[r2SCAN+rVV10 with HSE06 band edges] tin selenide (100) [Pnma]/osmium diphosphide (010) [Pnnm] heterostructure: valence band discontinuity ΔE_v (positive if higher in SnSe) = 0.392 eV, conduction band discontinuity ΔE_c (positive if higher in SnSe) = -0.00247 eV
[r2SCAN+rVV10 with HSE06 band edges] film of gold (111) [Fm-3m] on IGZO (11-20) [R3m] (remark: this method failed a lab check: a barrier's change between two metals on one substrate): n-type SBH = 1.01 eV, p-type SBH = 1.98 eV
[r2SCAN+rVV10 with HSE06 band edges] film of dicobalt silicide (001) [Pnma] on bismuth vanadate (010) [Pbcn] (remark: this method failed a lab check: a barrier's change between two metals on one substrate): n-type SBH = 0.760 eV, p-type SBH = 2.79 eV
[r2SCAN+rVV10 with HSE06 band edges] indium antimonide (100) [F-43m]/strontium selenide (100) [Fm-3m] heterostructure, fit 2: valence band discontinuity ΔE_v (positive if higher in InSb) = 1.87 eV, conduction band discontinuity ΔE_c (positive if higher in InSb) = -0.984 eV
[r2SCAN+rVV10] boron nitride (110) [F-43m] covered by HfW2 (100) [Fd-3m] (remark: this method failed a lab check: work of separation): work of separation = 2.64 J m⁻²
[r2SCAN+rVV10] Ca4P2O (001) [I4/mmm] covered by platinum(II) sulfide (101) [P42/mmc]: work of separation = 1.17 J m⁻², shortest nearest-neighbor distance across the interface = 2.23 Å, interface dipole = 2.34 eV
[r2SCAN+rVV10] Pbcn AlTaO4(010) on P42/mnm SnO2(100), fit 2: work of separation = 1.21 J m⁻², shortest nearest-neighbor distance across the interface = 1.82 Å, interface dipole = -0.930 eV
[r2SCAN+rVV10] RbTmS2 (0001) [R-3m] covered by triiron silicide (111) [Fm-3m]: shortest nearest-neighbor distance across the interface = 3.73 Å, interface dipole = 3.16 eV
[r2SCAN+rVV10] Cu2CdSiS4 (010) [Pmn21] covered by yttrium dihydride (111) [Fm-3m]: shortest nearest-neighbor distance across the interface = 1.63 Å, interface dipole = -0.697 eV
[r2SCAN+rVV10 with HSE06 band edges] Fm-3m Cu(111) on P63mc CdBr2(0001) [4H polytype] (remark: this method failed a lab check: a barrier's change between two metals on one substrate): n-type SBH = 0.247 eV, p-type SBH = 3.64 eV
[r2SCAN meta-GGA] ScHf in P-6m2 (remark: the magnetic order is undecided): maximum atomic magnetic moment μ_max = 0.11 Bohr magnetons, μ_0M = 0.05 T, absolute DOS spin polarization at E_F = 1 %, lowest energy among non-FM spin configurations, referenced to FM = 2 meV per magnetic atom
[r2SCAN meta-GGA] indium arsenide (001) covered by titanium disilicide: interfacial energy γ = 1.09 J m⁻²
[HSE06 with r2SCAN's spin-orbit shift] bilayer with tin diselenide on top of platinum ditelluride (remark: unreliable, as it has next to no gap): calculated E_g(PtTe2) = 0.646 eV, calculated E_g(SnSe2) = 1.45 eV
[r2SCAN+rVV10] Im-3m Na(100) on Pm-3m LaZn(100): work of separation = 1.09 J m⁻², shortest nearest-neighbor distance across the interface = 2.87 Å, ΔΦ (Na relative to LaZn) = -1.45 eV
[r2SCAN meta-GGA] ZrNi2Si3 in I4/mmm: theoretical density = 5.81 g/cm3, formation energy with respect to competing phases = -11 meV/atom, E_coh = 5.55 eV atom⁻¹, density of states at the Fermi level = 0.33 per eV per atom
[r2SCAN+rVV10 with HSE06 band edges] monolayer molybdenum ditelluride/gold (110) (remark: this method failed a lab check: a barrier's change between two contacts, against spectra): n-type SBH = 0.548 eV, p-type SBH = 0.828 eV
[r2SCAN+rVV10] indium phosphide (110) [F-43m] covered by yttrium platinum antimonide (110) [F-43m]: work of separation = 1.28 J m⁻², shortest nearest-neighbor distance across the interface = 2.45 Å, interface dipole = -0.716 eV
[r2SCAN+rVV10] C2/m NbAs2(20-1) on R-3m CaCN2(01-12), fit 2: shortest nearest-neighbor distance across the interface = 2.02 Å, interface dipole = 1.41 eV
[r2SCAN+rVV10 with HSE06 band edges] monolayer WSSe (S side down)/Ti3C2Cl2 (remark: this method failed a lab check: a barrier's change between two contacts, against spectra): n-type SBH = 0.622 eV, p-type SBH = 1.31 eV
[r2SCAN+rVV10] monolayer zirconium disulfide/palladium (111): unrelaxed work of separation W_sep = 1.55 J m⁻², vertical distance between the monolayer and the surface = 2.00 Å, work function Φ of the contact = 5.30 eV, vacuum-level shift ΔE_vac upon sheet adsorption = 0.163 eV
[r2SCAN+rVV10] gadolinium tantalate (001) [P2/c] covered by LiPb (11-20) [R-3m], fit 3: shortest nearest-neighbor distance across the interface = 1.86 Å, interface dipole = 0.176 eV
[r2SCAN+rVV10] GaO2H (100) [Pnma] covered by tin sesquisulfide (001) [Pnma]: work of separation = 0.235 J m⁻², shortest nearest-neighbor distance across the interface = 2.32 Å, interface dipole = -0.187 eV
[r2SCAN+rVV10] calcium oxide (100) [Fm-3m] covered by zinc selenide (110) [F-43m]: work of separation = 0.440 J m⁻², shortest nearest-neighbor distance across the interface = 1.96 Å, interface dipole = 1.51 eV
[r2SCAN+rVV10] silicon (100) [Fd-3m] covered by calcium molybdate (001) [I41/a]: work of separation = 1.47 J m⁻², shortest nearest-neighbor distance across the interface = 1.65 Å, interface dipole = -0.286 eV